Simulation summary

Calculations on AlFeMn [#164] (non-spin-polarized) with r2SCAN+rVV10 yield a density of 6.91 g/cm^3, an E<sub>coh</sub> of 3.88 eV/atom and a DOS at E<sub>F</sub> of 0.746 per eV per atom. With r2SCAN, we obtain for Y<sub>2</sub>NS [#166] a density of 5.24 g/cm^3, an energy relative to competing phases of 9 meV per atom, an E<sub>coh</sub> of 6.10 eV/atom and a DOS at E<sub>F</sub> of 0.31 per eV per atom. Calculations on Mo<sub>3</sub>V<sub>3</sub>Si<sub>2</sub> [#155] with r2SCAN yield a density of 7.58 g/cm^3, an energy relative to competing phases of -23 meV per atom, an E<sub>coh</sub> of 5.53 eV/atom and a DOS at E<sub>F</sub> of 0.38 per eV per atom. Calculations on TaCuS<sub>3</sub> [#62] with r2SCAN yield a density of 5.69 g/cm^3, an energy relative to competing phases of -43 meV per atom and an E<sub>coh</sub> of 5.04 eV/atom. Calculations on TaCrBa<sub>2</sub>O<sub>6</sub> [#194] with r2SCAN+U yield a density of 7.43 g/cm^3 and an energy relative to competing phases of -68 meV per atom. With r2SCAN, we obtain for ZnRh<sub>2</sub>H<sub>2</sub> [#139] a density of 9.97 g/cm^3, an energy relative to competing phases of 72 meV per atom, an E<sub>coh</sub> of 3.51 eV/atom and a DOS at E<sub>F</sub> of 0.32 per eV per atom. With r2SCAN+rVV10, we obtain for Hg2Cd2ZnTe5 [I-4m2] a density of 6.63 g/cm^3, an energy relative to competing phases of 11 meV per atom and an E<sub>coh</sub> of 2.20 eV/atom. Calculations on DyLa<sub>3</sub> [#139] with r2SCAN yield a density of 6.72 g/cm^3 and a DOS at E<sub>F</sub> of 1.64 per eV per atom.